{"compound": "O6PdSr2Zr", "space_group": "Fm-3m, #225", "method": "r2SCAN+D3(BJ)", "highest Γ-point phonon frequency of the simulation cell [1/cm]": 836.5}
{"compound": "Pb4Sr", "space_group": "I4/mmm, #139", "method": "HSE06", "calculated band gap [eV]": 0.0}
{"compound": "BiGa2P", "space_group": "I-42d, #122", "method": "GGA-PBEsol", "E_form [eV per atom]": -0.1}
{"compound": "Au5Sr", "space_group": "F-43m, #216", "method": "GGA-PBEsol", "remark": "without LO-TO splitting", "highest phonon wavenumber at q = 0 (without LO–TO splitting) [1/cm]": 210}